Calculated properties

NiAs-type beryllium telluride in P6$_{3}$/mmc, no. 194 by r2SCAN, for the best-conducting or the mean polarisation (remark: above a zero of ε1 at 0.69 eV that is too damped to count) → lowest plasmon energy (best-conducting or mean polarization) 17.95 eV
Li11 Mg1 Si4 in P$\bar{4}$3m, no. 215 by r2SCAN, for the best-conducting or the mean polarisation → lowest plasmon energy (best-conducting or mean polarization) 1.92 eV
Sb1 Sn2 Te1 in R$\bar{3}$m, no. 166 by r2SCAN, for the best-conducting or the mean polarisation (remark: above a zero of ε1 at 0.92 eV that is too damped to count) → lowest plasmon energy (best-conducting or mean polarization) 15.11 eV
Hg4 Nb3 O10 Sr2 in Cmmm, no. 65 by r2SCAN+rVV10, for the best-conducting or the mean polarisation (remark: above a zero of ε1 at 1.28 eV that is too damped to count) → lowest plasmon energy (best-conducting or mean polarization) 2.74 eV